crystal	symmetry	system	method	remark	result
Ge(110) surface with all other sites capped by H	-	band of the rock of AsH2 bonded to Ge (mixed with the wag of AsH2 bonded to Ge; one mode per cell) at the reacting site after the step AsH3(g) → AsH2* + H* (at two bonded surface atoms (bare Ge and bare Ge)), 1.4 nm² per periodic cell	r2SCAN+rVV10	not checked against measurements; this method's intensities are noisy on Si and Ge, and weak ones by twofold or more; the product may have lower forms	infrared intensity (per cell, field normal to the surface) 0.1 km/mol
short-circuited LaNiO3(001)/ZrO2(001)/LaNiO3(001) capacitor with a polar Pca2_1 film and LaO-terminated electrodes	-	8 cation planes thick, cubic perovskite LaNiO3 strained to fit the film, abrupt single-domain model, polarization counted from cubic fluorite	PBEsol with a finer k-mesh on r2SCAN+rVV10 geometries	the same calculation in r2SCAN+rVV10 missed its lab check; the electrode is strained by up to 5.7%; an electrode reconstructed; includes any change in the interface's bonding	change in the electron barrier on polarization switching (pointing away from the electrode minus toward it) 0.28 eV
dissociative ionization of gaseous Ru(NH2) by electron impact yielding Ru⁺ + NH2 + 2 e⁻	-	-	CCSD(T)//ωB97X-D3(BJ)	not checked against measurements; an atom's spin-orbit lowering may be too small	thermochemical threshold energy at 0 K 9.86 eV
amorphous Si3N4 with 4.3 NH2 and 4.3 NH per 100 Å² of surface	-	reaction [CH3O3S]* + MoCl5 → Cl* + [CH3O3S]MoCl4 at a full inhibitor layer of methanesulfonic acid (bound by MeSO3H + NH2* → CH3SO3* + NH3; 3.4 per nm²), 1.16 nm² supercell, gas pressure 10 Pa	transition-state theory on rev-vdW-DF2//r2SCAN+rVV10	not checked against measurements; its edge-sharing tetrahedra may be unusually reactive; one patch of a glass that a learned potential made; the slab has a lower form; with estimated vibrations	log10 of the rate constant of the reaction from the adsorbed state in s⁻¹ (400 °C) -3.2
amorphous InGaZnO4	-	Zn atom (bonded to 3 O and 1 H; to 4 O without the defect; 1.57 Å from the defect) at an O vacancy holding one H (charge -1; as H on metal; the missing O was bonded to 2 Ga and 1 Zn; nearest metals Zn at 1.6 Å, Ga at 1.8 Å, Ga at 1.9 Å, Zn at 3.2 Å and In at 3.3 Å)	DFT-r2SCAN	such values missed their lab check; a learned potential made the glass; it may ionize in a larger cell; metals trap two of the electrons, and in HSE06 such forms are almost never as stable as charge +1	quadrupole coupling C_Q of ⁶⁷Zn 18.0 MHz; field-gradient asymmetry η 0.51
(110) surface of molybdenum with a 2×1 superstructure of oxygen in threefold hollows at half-monolayer coverage	-	C atom (in CH3; bonded to 3 H, and to 3 Mo of the surface) of reacted AlMe2Cl (split into CH3AlCl (on Mo and O) and CH3 (on Mo)), θ = 0.89 nm⁻²	r2SCAN ΔSCF on r2SCAN+rVV10 geometries	its lab check passed, but had no case like this; other products may be lower	core-level C 1s binding energy (from the Fermi level, calibrated to one measured line) 283.73 eV
GaN	-	Mn_Ga, charge +2, spin 1, about C3v symmetry, nucleus: Ga with 4 N at 1.94 to 1.96 Å, 5.53 Å from the atom with the most spin, mean of 3 alike	DD-PBE0 on HSE06 geometries	the isotropic part lacks core polarization	isotropic ⁶⁹Ga hyperfine coupling a 1.89 MHz; axial ⁶⁹Ga hyperfine coupling b (A∥ = a + 2b) 0.14 MHz
α-cristobalite SiO2(101) slab terminated by 4.9 single Si–OH groups per nm² of surface	-	etch step (*O)3Si(OCH3) + HF(g) → (*O)2SiF(OCH3) + *OH (HF breaking the Si-O back bond), A_cell = 1.63 nm²	r2SCAN+rVV10	-	length of the new Si-F bond in the product 1.59 Å; length of the new O-H bond in the product 0.96 Å
4H-SiC	P63mc	Cu on Si's site, 4H polytype, charge -2, spin 1/2, on the hexagonal site of Si, about Cs symmetry, nucleus: Si with 4 C at 1.85 to 1.91 Å, 3.05 Å from the atom with the most spin, mean of 2 alike	PBEsol on HSE06 geometries	rough, as it's sensitive to the k-mesh; the isotropic part lacks core polarization	isotropic ²⁹Si hyperfine coupling a 7.35 MHz; axial ²⁹Si hyperfine coupling b (A∥ = a + 2b) -1.34 MHz
WSe2 (monolayer)	-	recoil ejection of Se from the surface, PKA: outermost Se with 3 Se–W bonds to the surface, direction: outward normal, cell: 1.51 nm², temperature: 0 K	PBEsol on r2SCAN geometries	not checked against measurements	frozen-atom removal energy (to take neutral Se far away with every atom frozen) 6.37 eV
gas-phase reaction SiF3(OEt) → SiF3 + OEt	-	-	CCSD(T)//PBE0-D3(BJ)	not checked against measurements	bond dissociation enthalpy at 298 K 534.2 kJ/mol
SiMe3(NMe2) adsorbed on hydroxylated monoclinic HfO2(-111), with 2.3 terminal OH and 2.3 bridging OH per nm²	-	non-dissociative adsorption, θ = 0.76 nm⁻²	RPBE-D3//r2SCAN+rVV10	not checked against measurements	adsorption energy (negative if bound) -1.08 eV
Fe–Bi pair (neutral atoms, isolated)	-	lowest-energy spin-unrestricted solution found	scalar-relativistic r2SCAN	-	net number of unpaired spins (0.8 Å apart) 3; net number of unpaired spins (0.9 Å apart) 3; net number of unpaired spins (1 Å apart) 1; net number of unpaired spins (1.1 Å apart) 3; net number of unpaired spins (1.2 Å apart) 3; net number of unpaired spins (1.3 Å apart) 1
HfO2:Lu,Nb (12.5 and 12.5 cat%, respectively) in the monoclinic P21/c phase	-	zero external stress, random alloy modelled by one Hf24Lu4Nb4O64 SQS	DFT-r2SCAN	not checked against measurements	shortest edge of the pseudocubic cell 5.119 Å; middle edge of the pseudocubic cell 5.191 Å; longest edge of the pseudocubic cell 5.302 Å
O vacancy near the interface of amorphous HfO2 on monolayer WSe2	-	2.0 Å from interface 2 in a-HfO2, coordinated by 3 Hf	HSE06+D3(BJ)	one site in one model; one charge is only metastable; the defect moves or rebonds away from this site; this method missed its lab check; includes rebonding	mass-weighted displacement ΔQ between the charge states (+1/0) 5.2 amu^½ Å
bare (111) slab of bixbyite-phase In2O3	-	surface In atom (bonded to 4 O, and to Cl of the adsorbate; 1.0 Å below the adsorbate-free surface's top heavy atom) beside reacted MoO2Cl2 (split into ClMoO2 (on In and O) and Cl (on In)), θ = 0.56 nm⁻²	r2SCAN ΔSCF on r2SCAN+rVV10 geometries	its lab check passed, but had no case like this; other products may be lower	core-level In 3d5/2 binding-energy shift (relative to the substrate's own line) 0.56 eV; initial-state part of the In 3d5/2 shift (relative to the substrate's own line) 0.49 eV; final-state (screening) part of the In 3d5/2 shift (relative to the substrate's own line) 0.07 eV
first TS of Si-N cleavage (SiCN cluster model Si(CH3)2(NH2)-NHSiH3, etching species F⁻, aqueous)	-	3 further explicit waters, etchant at 1 mol/L, associative path; at this point: Si-F forms	B3LYP-D4/C-PCM	-	Si-N distance (bond to the leaving group) 1.834 Å; magnitude of the imaginary frequency 123 cm-1; Si-F distance (forming bond) 2.238 Å; angle between the forming bond and the bond to the leaving group 172 degrees
alpha-Al2O3	-	C_Al, C3-symmetric defect with net charge -1	HSE06 at r2SCAN's lattice	further local modes may be missing	mean distance from C to 3 O neighbours (for the defect's C) 1.482 Å
the gas-phase ligand exchange Ni(CH2CHCH2)Cp + AlI3 → NiCpI + Al(CH2CHCH2)I2	-	-	collision-limit rate theory on ωB97M-V//ωB97X-D3(BJ)	not checked against measurements; no saddle was found, and the real rate may be far lower; needs a change of spin, so may be far slower	log10 of an upper bound on the reaction probability per collision (100 °C, triplet path, high-pressure limit) -2.2; log10 of an upper bound on the reaction probability per collision (200 °C, triplet path, high-pressure limit) -1.4; log10 of an upper bound on the reaction probability per collision (300 °C, triplet path, high-pressure limit) -1.0; log10 of an upper bound on the reaction probability per collision (400 °C, triplet path, high-pressure limit) -0.7
amorphous In-Ga-Zn oxide (In:Ga:Zn = 1:1:4)	-	O atom (neighbours Zn at 1.95 Å (which has 4 O), In at 2.11 Å (5 O), In at 2.18 Å (5 O), Zn at 2.21 Å (5 O); 2.82 Å from the defect) at an O vacancy (charge +2; the missing O was bonded to 1 In and 3 Zn; nearest metals Zn at 2.4 Å, Zn at 2.4 Å, Zn at 2.4 Å, In at 2.6 Å and Zn at 3.1 Å), 1 eV broadening, energy scale calibrated to ZnO's measured peak	LAK with a full core hole on r2SCAN geometries	such values missed their lab check; a learned potential made the glass; includes a lasting rearrangement of the glass	onset of the O K-edge absorption (where the cross-section reaches 0.25 Mb) 531.18 eV; centroid of the O K-edge absorption (over 528 to 548 eV) 538.25 eV; peak energy of the O K-edge absorption (1st of 5 peaks) 532.6 eV; peak energy of the O K-edge absorption (2nd of 5 peaks) 536.0 eV; peak energy of the O K-edge absorption (3rd of 5 peaks) 537.6 eV; peak energy of the O K-edge absorption (4th of 5 peaks) 540.0 eV
h-BN	P63/mmc	Si on N's site, with the pure elements as reservoirs	DFT-HSE06	not checked against measurements	formation energy with Fermi level in mid gap 9.27 eV; most stable charge with Fermi level in mid gap 0.00 e; formation energy with Fermi level at valence band top (charge +3) 6.51 eV; formation energy with Fermi level at valence band top (charge +1) 7.16 eV; formation energy with Fermi level at valence band top (charge 0) 9.27 eV; formation energy with Fermi level at valence band top (charge -1) 12.22 eV
gaseous SOF⁺	-	singlet, cation of: fluorooxosulfur	ωB97X-D3(BJ)	-	Hirshfeld charge on the S atom 0.90 e; Hirshfeld charge on the O atom 0.01 e; Hirshfeld charge on the F atom 0.08 e
clean Cu(111)	-	reaction SiPh(OMe)3 → C9H13O3Si* + H* (by C-H scission; SiPh(OMe)3 = trimethoxy(phenyl)silane), in-plane cell area 1.48 nm²	r2SCAN+rVV10	-	C-H distance at the transition state (a bond that the reaction breaks) 1.68 Å; lower bound on the transition state's imaginary frequency 1049 cm-1; zero-point correction to the transition-state energy (relative to the separated reactants) -0.20 eV
atomic H adsorbed on TiN(111), with a full layer of O in the places of the next N, and H on one O in three	-	θ = 1.08 nm⁻²	rev-vdW-DF2	an idealized termination; at best metastable, as a reacted form is lower in r2SCAN+rVV10	shortest bond from adsorbate H to surface O 0.97 Å